tetragonal HoOs2Si2 (holmium osmium silicide) (I4/mmm, No. 139), (101) face, top layer Ho, then Os and, on the other side, top layer Os, then Si
functional: DFT (r2SCAN)
average surface energy: 2.63 J/m2
mean tensile surface stress averaged over in-plane directions: 1.1 N/m

NiW$_{2}$P$_{3}$ (C2/m, No. 12), (100) surface, outermost layer P, subsurface 2 Ni and, on the other side, outermost layer P, subsurface W$_{2}$P
functional: DFT (r2SCAN)
average surface energy: 1.53 J/m2
mean tensile surface stress averaged over in-plane directions: 2.0 N/m

Pt$_{2}$LaSb$_{2}$ (P2$_{1}$/m, No. 11), (001) surface, outermost layer La, subsurface Sb and, on the other side, outermost layer Pt, subsurface 2 Sb
functional: DFT (r2SCAN)
average surface energy: 0.98 J/m2
mean tensile surface stress averaged over in-plane directions: -0.2 N/m

AuPt$_{3}$Sr$_{2}$Si$_{4}$ (P$\bar{4}$m2, No. 115), (101) surface, outermost layer AuSi, subsurface PtSi and, on the other side, outermost layer 2 Sr, subsurface PtSi
functional: DFT (r2SCAN)
average surface energy: 1.15 J/m2
mean tensile surface stress averaged over in-plane directions: 1.4 N/m

Al$_{2}$BeSiN$_{4}$ (I$\bar{4}$2m, No. 121), (101) surface, outermost layer half a layer of Be, subsurface N
functional: DFT (r2SCAN)
average surface energy: 3.05 J/m2
filled surface-state level above E$_{v}$: 1.26 eV
empty surface state depth below E$_{C}$: 0.28 eV
mean tensile surface stress averaged over in-plane directions: -1.2 N/m

TaCr2 (P63/mmc), (10-11) surface, ending in TaCr over Cr and, on the other side, ending in Ta over 2 Cr
functional: DFT (r2SCAN)
average surface energy: 3.65 J/m2
mean tensile surface stress averaged over in-plane directions: 3.0 N/m

Ni$_{4}$U$_{3}$Si$_{4}$ (Immm, No. 71), (001) surface, outermost layer Ni, subsurface Si and, on the other side, outermost layer U, subsurface Si
functional: DFT (r2SCAN)
average surface energy: 1.80 J/m2
mean tensile surface stress averaged over in-plane directions: 0.2 N/m

Ti3WIr2 (Cmmm), (110) surface, ending in half a plane of Ir over Ti and W and, on the other side, ending in half a plane of Ir over Ti and Ir
functional: DFT (r2SCAN)
average surface energy: 2.90 J/m2
mean tensile surface stress averaged over in-plane directions: 3.0 N/m

Bi$_{2}$Pt$_{4}$Ti$_{3}$Sb$_{2}$ (I$\bar{4}$2m, No. 121), (101) surface, outermost layer Bi, subsurface Pt and, on the other side, outermost layer Pt, subsurface Sb
functional: DFT (r2SCAN)
average surface energy: 1.33 J/m2
mean tensile surface stress averaged over in-plane directions: 1.2 N/m

SnInMg$_{2}$Ba (P4/nmm, No. 129), (001) surface, outermost layer Ba, subsurface Sn and, on the other side, outermost layer Mg, subsurface 2 In
functional: DFT (r2SCAN)
average surface energy: 0.68 J/m2
mean tensile surface stress averaged over in-plane directions: 0.1 N/m

ScNiSn (P-62m), (11-21) surface, ending in Ni over Sn and, on the other side, ending in 2 Ni over 2 Sc
functional: DFT (r2SCAN)
average surface energy: 1.21 J/m2
mean tensile surface stress averaged over in-plane directions: 1.4 N/m

Ru$_{2}$Ba$_{3}$LiO$_{9}$ (Cmcm, No. 63), (110) surface, outermost layer Li$_{0.5}$Ba (out of Li$_{2}$Ba$_{2}$), subsurface O and, on the other side, outermost layer Li$_{1.5}$Ba (out of Li$_{2}$Ba$_{2}$), subsurface O
functional: DFT (r2SCAN)
average surface energy: 0.67 J/m2
mean tensile surface stress averaged over in-plane directions: 0.4 N/m

Mn$_{2}$VO$_{7}$P (Cm, No. 8), (001) surface, outermost layer half a layer of Mn, subsurface 2 O
functional: r2SCAN+U
average surface energy: 0.96 J/m2
mean tensile surface stress averaged over in-plane directions: -1.3 N/m

Ba2NdRuO6 (C2/m), (11-1) surface, ending in O over NdRuO2 and, on the other side, ending in O over 2 Ba
functional: DFT (r2SCAN)
average surface energy: 1.00 J/m2
mean tensile surface stress averaged over in-plane directions: 0.8 N/m

Ba3Al2Si2 (Immm), (011) surface, ending in Ba over Si and, on the other side, ending in Ba over Ba and Si
functional: DFT (r2SCAN)
average surface energy: 0.79 J/m2
mean tensile surface stress averaged over in-plane directions: 0.8 N/m

InCu (P6/mmm, No. 191), (0001) surface, outermost layer 2 In, subsurface Cu$_{3}$In and, on the other side, outermost layer Cu$_{3}$In, subsurface 2 In
functional: DFT (r2SCAN)
average surface energy: 0.78 J/m2
mean tensile surface stress averaged over in-plane directions: 2.4 N/m

BaBF$_{10}$P (P$\bar{6}$2m, No. 189), (11$\bar{2}$0) surface, outermost layer 2 F, subsurface BF$_{2}$ and 2 F and, on the other side, outermost layer 4 F, subsurface 2 F, FP$_{2}$ and 2 F
functional: DFT (r2SCAN)
average surface energy: 0.28 J/m2
filled surface-state level above E$_{v}$: 1.79 eV
mean tensile surface stress averaged over in-plane directions: 0.4 N/m

FeAlF5 (Immm), (011) surface, ending in F over Fe and, on the other side, ending in F over AlF
functional: r2SCAN+U
average surface energy: 0.88 J/m2
filled surface-state level above E$_{v}$: 0.13 eV
empty surface state depth below E$_{C}$: 1.01 eV
mean tensile surface stress averaged over in-plane directions: 0.4 N/m

Fe$_{6}$NbGe$_{6}$ (P6/mmm, No. 191), (10$\bar{1}$0) surface, outermost layer NbFe$_{2}$Ge$_{2}$, subsurface 2 Ge and, on the other side, outermost layer 2 Ge, subsurface 4 Fe
functional: DFT (r2SCAN)
average surface energy: 1.47 J/m2
mean tensile surface stress averaged over in-plane directions: 1.6 N/m

Sc$_{3}$Se$_{4}$ (Cmmm, No. 65), (010) surface, outermost layer ScSe$_{2}$, subsurface Sc$_{2}$Se$_{2}$ and, on the other side, outermost layer Sc$_{2}$Se$_{2}$, subsurface ScSe$_{2}$
functional: DFT (r2SCAN)
average surface energy: 0.58 J/m2
mean tensile surface stress averaged over in-plane directions: 1.1 N/m

Mo$_{5}$TiSi$_{2}$ (P$\bar{4}$m2, No. 115), (001) surface, outermost layer Ti, subsurface Mo$_{2}$Si and, on the other side, outermost layer Mo$_{2}$Si, subsurface Mo
functional: DFT (r2SCAN)
average surface energy: 2.72 J/m2
mean tensile surface stress averaged over in-plane directions: 2.7 N/m

Al$_{5}$Mo (P321, No. 150), (10$\bar{1}$1) surface, outermost layer 3 Al (out of 7 Al), subsurface 2 Al and, on the other side, outermost layer 4 Al (out of 7 Al), subsurface 2 Al
functional: DFT (r2SCAN)
average surface energy: 1.68 J/m2
mean tensile surface stress averaged over in-plane directions: 0.9 N/m

Ta5Ge3 (I4/mcm), (112) surface, ending in Ge over 2 Ta and, on the other side, ending in Ta2Ge4 over Ge
functional: DFT (r2SCAN)
average surface energy: 1.96 J/m2
mean tensile surface stress averaged over in-plane directions: 3.1 N/m

L12 Mn$_{3}$Ge, (111) surface, outermost layer Mn$_{3}$Ge, subsurface Mn$_{3}$Ge
functional: DFT (r2SCAN)
average surface energy: 1.33 J/m2
mean tensile surface stress averaged over in-plane directions: 0.8 N/m

Ti$_{2}$BN (Cmcm, No. 63), (010) surface, outermost layer TiN, subsurface TiN and, on the other side, outermost layer Ti, subsurface B
functional: DFT (r2SCAN)
average surface energy: 2.01 J/m2
mean tensile surface stress averaged over in-plane directions: 4.4 N/m

Ba2CaSeO6 (Fm-3m), (100) surface, ending in CaSeO4 over O and, on the other side, ending in O over 2 Ba
functional: DFT (r2SCAN)
average surface energy: 0.97 J/m2
filled surface-state level above E$_{v}$: 0.72 eV
empty surface state depth below E$_{C}$: 0.48 eV
mean tensile surface stress averaged over in-plane directions: 1.7 N/m

L12 In$_{3}$Sc, (110) surface, outermost layer ScIn, subsurface 2 In and, on the other side, outermost layer 2 In, subsurface ScIn
functional: DFT (r2SCAN)
average surface energy: 0.82 J/m2
mean tensile surface stress averaged over in-plane directions: 1.6 N/m

Rh$_{5}$TiMg$_{2}$B$_{2}$ (P4/mbm, No. 127), (110) surface, outermost layer B, subsurface MgRh$_{2}$ and, on the other side, outermost layer 2 Rh, subsurface Mg$_{2}$Rh$_{2}$B$_{2}$
functional: DFT (r2SCAN)
average surface energy: 2.25 J/m2
mean tensile surface stress averaged over in-plane directions: 0.8 N/m

Pt$_{4}$PrB (P6/mmm, No. 191), (10$\bar{1}$1) surface, outermost layer Pr, subsurface Pt and, on the other side, outermost layer Pt, subsurface Pt and 2 Pt
functional: DFT (r2SCAN)
average surface energy: 1.73 J/m2
mean tensile surface stress averaged over in-plane directions: 2.3 N/m

Ir$_{4}$Ca$_{3}$Si$_{4}$ (I$\bar{4}$3m, No. 217), (100) surface, outermost layer half a layer of Ca, subsurface 2 Ir
functional: DFT (r2SCAN)
average surface energy: 1.56 J/m2
mean tensile surface stress averaged over in-plane directions: 0.6 N/m

Cu2GaAlSe4 (I-42m), (103) surface, ending in half a plane of Cu over Se and Ga and, on the other side, ending in half a plane of Cu over Se and Al
functional: DFT (r2SCAN)
average surface energy: 0.48 J/m2
mean tensile surface stress averaged over in-plane directions: 0.3 N/m

Ba2Pd5Ge4 (Cmce), (021) surface, ending in 4 Ge over Ba and, on the other side, ending in Pd over 4 Ge
functional: DFT (r2SCAN)
average surface energy: 0.87 J/m2
mean tensile surface stress averaged over in-plane directions: 1.4 N/m